DFT results

monoclinic Sr₂Li₂HfSe₅ (C2/m, #12) (biaxial ε_∥ = -0.5%, (001) plane) was studied in HSE06, where its V/N equals 24 Å^3/atom.